Compound	Case	Theory	Remark	Result
a (100) superlattice of rutile TiO2 and ZrO2	5 and 1 cation planes in turn, stress-free, space group P2	HSE06 on r2SCAN+rVV10 geometries	not checked against measurements; the rutile cell can't hold a distortion that may lower it	computed band gap Eg 3.55 eV
Pca2₁ HfO2 with 6.25% Ce on the cation sites	ε = +2% (biaxial), (111) film, Hf30Ce2O64 SQS supercell, uniform P reversal, oxygen moving across the cation planes via a Pbcm structure	HSE06 on r2SCAN+rVV10 geometries	-	computed band gap Eg (at the transition state) 3.79 eV
periodic stack of TiO2 and ZrO2 (110) layers sharing one rutile lattice	2 cation layers alternating with 1, no applied stress, P-1 space group	DFT-PBEsol	not checked against measurements; the rutile cell can't hold a distortion that may lower it	computed band gap Eg 2.24 eV
Ca-substituted polar orthorhombic HfO2 with Ca on 3.12% of cation sites and 1.56% of the O sites vacant to compensate it	(111) epitaxial film, +1% biaxial strain, alloy modeled by one Hf31CaO63 SQS, polarization reversal of 32 formula units along the lowest path found without constraints	HSE06 on r2SCAN+rVV10 geometries	-	computed band gap Eg (at the transition state) 5.84 eV
wurtzite ZnO with 33.3% Mg on the cation sublattice	(0001) film, εxx = εyy = +1%, single SQS cell (Zn32Mg16O48)	HSE06 on r2SCAN+rVV10 geometries	this method missed its lab check	computed band gap Eg (counting any defect levels) 3.32 eV
Si-substituted rutile TiO2 (1 Si_Ti per 8-f.u. cell)	(110) epitaxial film at a biaxial misfit strain of 0%, C2/m phase	r2SCAN+rVV10	not checked against measurements; for one orientation of the dopants	computed band gap Eg 2.22 eV
8-formula-unit perovskite CaTiO3 cell containing 1 Sc and 1 Ta in place of Ti atoms	lowest-energy configuration found, zero stress, space group P1	DFT (LDA)	not checked against measurements	computed band gap Eg 2.31 eV
perovskite-phase BaTiO3 with Zr occupying 1 of the Ti sites in 8 formula units	SG R3m, σij = 0	DFT-PBEsol	not checked against measurements	computed band gap Eg 2.46 eV